B1 PbS(110) slab, 8.3 Å thick
functional: GGA-PBEsol
surface energy: 0.37 J m-2

Ni2Cu3 (Immm)
functional: GGA-PBEsol
remark: doubtful
electronic DOS in a window of about ±0.2 eV centered on the Fermi energy: 0.757 states/eV per atom

WReS4 (Cm)
functional: PBE+D3(BJ)
electronic DOS in a window of about ±0.2 eV centered on the Fermi energy: 0.433 states/eV per atom

LaCo2Ge2 (I4/mmm, no. 139)
functional: GGA-PBE
electronic DOS in a window of about ±0.4 eV centered on the Fermi energy: 0.864 states/eV per atom

GeSi2N4(010) slab (P2_1/m, no. 11), 4.4 Å thick
functional: PBE0@PBE
computed E_gap: 2.67 eV

CuO (F-43m)
functional: revPBE
electronic DOS in a window of about ±0.4 eV centered on the Fermi energy: 1.051 states/eV per atom

Ge(101) slab (I4/mmm, no. 139), 10.3 Å layer with hydrogen surface passivation
functional: LDA
slab thickness between the outermost non-H nuclei: 8.054 Å
shortest distance between non-H atoms: 2.415 Å

SnGeSi4 (Imm2, no. 44)
functional: GGA-PBEsol
polycrystalline transverse sound velocity: 3.663 km s⁻¹
Debye temperature derived from elastic moduli: 427.6 K